Computed values

crystal	symmetry	theory	B/G ratio	speed of sound (longitudinal) [km/s]	sound velocity vT (shear mode) [km/s]	average acoustic velocity [km/s]	Debye temperature [K]	minimum lattice thermal conductivity [W/(m K)]
AgHg2GaTe4	I-42m	r2SCAN+rVV10	3.06	3.08	1.47	1.65	154	0.33